Compound  System  Method  Remark  Result
near-interface Ge dangling bond (back bonds: 2 Ge, 1 O) in HfO2 on Ge(001)  0.4 Å into the Ge from interface 2, the lower (001) face of Ge against HfO2, total charge -1, reaction: Ge-H + H in a bond of the channel → bare Ge + H2  r2SCAN  one path at one site in one model; the bonds that change differ from those named; may include a change elsewhere in the stack; an end point may not be fully relaxed; the path dips below its start; the reactants have a lower arrangement; not checked against measurements  energy barrier from the initial state to the transition state 0.57 eV
an O vacancy near the interface of SiO2 on the polar faces of 4H-SiC  3.5 Å into the amorphous SiO2 from interface 1, the Si face, (0001), of 4H-SiC against SiO2, total charge 0, reaction: Si-Si + HF → Si-F + H-Si  r2SCAN  one path at one site in one model; only one step of a longer route, starting from an intermediate; not checked against measurements  energy barrier from the initial state to the transition state 0.71 eV; reverse reaction barrier 3.28 eV; reaction energy, ΔE -2.57 eV
O-vacancy center near the dielectric/semiconductor interface of HfO2/SiO2/s-Si0.5Ge0.5(001) (strained to Si)  1.1 Å into the amorphous SiO2 from interface 1, the upper (001) face of Si0.5Ge0.5 against SiO2, total charge 0, reaction: Si-Si + H2O → Si-OH + H-Si  r2SCAN  one path at one site in one model; may include a change elsewhere in the stack; not checked against measurements  energy barrier from the initial state to the transition state 0.50 eV; reverse reaction barrier 2.70 eV; reaction energy, ΔE -2.20 eV
Si•(Si₂Ge) dangling bond near the HfO2/SiO2/Si0.75Ge0.25(001) interface with the Si0.75Ge0.25 held to the Si in-plane lattice  0.4 Å into the Si0.75Ge0.25 from interface 1, the upper (001) face of Si0.75Ge0.25 against SiO2, total charge 0, reaction: Si• + HCl → Si-Cl + H  HSE06  one path at one site in one model; the released atom ends up bonded, not free; an end point may not be fully relaxed; not checked against measurements  energy barrier from the initial state to the transition state 1.28 eV
undercoordinated As with two Ga neighbours and one As neighbour near the Al2O3/GaAs(001) interface with an As-terminated GaAs  1.6 Å into the GaAs from interface 2, the lower As-terminated (001) face of GaAs against Al2O3, total charge 0, reaction: As-H + H′2 → As-H′ + HH′  HSE06  one path at one site in one model; an end point may not be fully relaxed; more than one step, with one saddle converged; the path dips below its start; not checked against measurements  energy barrier from the initial state to the transition state 0.83 eV
silicon dangling bond back-bonded to three silicon atoms near the interface of HfSiO4 with Si(001)  0.5 Å into the Si from interface 2, the lower (001) face of Si against HfSiO4, total charge 0, reaction: Si• + HCl → Si-Cl + H  LC-ωPBE  one path at one site in one model; a route with other bond changes is lower; the released atom ends up bonded, not free; not checked against measurements  energy barrier from the initial state to the transition state 1.05 eV; reverse reaction barrier 2.59 eV
regular Ga-O bond near the interface of SiO2 on the polar faces of GaN  0.0 Å into the GaN from interface 1, the Ga face, (0001), of GaN against SiO2, total charge 0, reaction: among the atoms of Ga-O + HF, a step that breaks Ga-O, Ga-F and O-H and forms Ga-F, Ga-O and O-H  RPBE  one path at one site in one model; a more direct path may be much lower; may include a change elsewhere in the stack; not checked against measurements  energy barrier from the initial state to the transition state 0.28 eV; reverse reaction barrier 1.03 eV
Si dangling bond back-bonded to three C atoms near the Al2O3/4H-SiC(0001) interface  0.8 Å into the 4H-SiC from interface 1, the Si face, (0001), of 4H-SiC against Al2O3, total charge 0, reaction: Si-H → H in one of that atom's back bonds  RPBE  one path at one site in one model; the same calculation in HSE06 missed its lab check  energy barrier from the initial state to the transition state 3.19 eV; reverse reaction barrier 0.13 eV; reaction energy, ΔE 3.06 eV
O vacancy close to the GaN(0001)/Al2O3 interface  1.1 Å into the amorphous Al2O3 from interface 2, the N face, (000-1), of GaN against Al2O3, total charge +2, reaction: among the atoms of H in the O vacancy + H on a nearby anion, a step that breaks N-H, Al-H, Al-O, Al-H and Al-O and forms N-Al, Al-H, Al-H and O-H  HISS  one path at one site in one model; a more direct path may be much lower; not checked against measurements  energy barrier from the initial state to the transition state 1.51 eV; reverse reaction barrier 1.64 eV
silicon dangling bond back-bonded to three silicon atoms near the interface of HfO2 with Si(001)  0.7 Å into the Si from interface 2, the lower (001) face of Si against HfO2, total charge 0, reaction: Si-H → bare Si + H on a nearby anion  r2SCAN  one path at one site in one model; the same calculation in HSE06 missed its lab check  energy barrier from the initial state to the transition state 1.20 eV; reverse reaction barrier 0.84 eV; reaction energy, ΔE 0.35 eV
non-defect Ge–Ge bond near the interface of Ge(001) covered by GeO2  1.1 Å into the Ge from interface 1, total charge 0, reaction: Ge-Ge + HCl → Ge-Cl + H-Ge  HSE06  one path at one site in one model; may include a change elsewhere in the stack; not checked against measurements  energy barrier from the initial state to the transition state 1.96 eV; reverse reaction barrier 0.62 eV; reaction energy, ΔE 1.34 eV
Ge dangling bond bonded to two Si atoms and one Ge atom near the interface between SiO2 and fully relaxed Si0.5Ge0.5(001)  0.5 Å into the Si0.5Ge0.5 from interface 2, total charge 0, reaction: Ge-H → H in one of that atom's back bonds  HISS  one path at one site in one model; the same calculation in HSE06 missed its lab check  energy barrier from the initial state to the transition state 1.66 eV